First-principles data

compound	symmetry	case	functional	remark	defect formation energy [eV]
Rh3IrCa2	R-3m	neutral iridium monovacancy, 24-atom cell, from the pure elements	DFT (LDA)	doubtful: it includes the strain energy of another functional's geometry	1.70
Zn6Ca2Si3	P31m	neutral calcium-on-zinc antisite defect (7-fold site), 33-atom cell, from the pure elements	hybrid DFT (HSE06)	doubtful: it includes the strain energy of another functional's geometry	1.14
Pt9Ti2Ge	P4/mmm	neutral platinum monovacancy (site 3 of 4), 24-atom cell, from the pure elements	rev-vdW-DF2	doubtful: it includes the strain energy of another functional's geometry	1.88
CuYSi	P-6m2	neutral copper-on-yttrium antisite defect, 36-atom cell, from the pure elements	r2SCAN+SOC	doubtful: it includes the strain energy of another functional's geometry	4.25
Zr8CO3	C2/m	neutral Zr vacancy (site 1 of 3), 36-atom cell, from the pure elements	MACE-MPA-0 (machine-learned potential)	-	2.76
GaZn3Ba	I4mm	neutral interstitial zinc, 25-atom cell, from the pure elements	hybrid DFT (HSE06)	doubtful: it includes the strain energy of another functional's geometry	1.12
GaAuY4O	P21/m	neutral gallium-on-yttrium antisite defect (next to 1 O), 28-atom cell, from the pure elements	DFT-PBEsol	-	1.25
Ga3In4P2As5	R3m	neutral indium monovacancy (site 2 of 4), 42-atom cell, from the pure elements	r2SCAN+D3(BJ)	doubtful: it includes the strain energy of another functional's geometry	3.56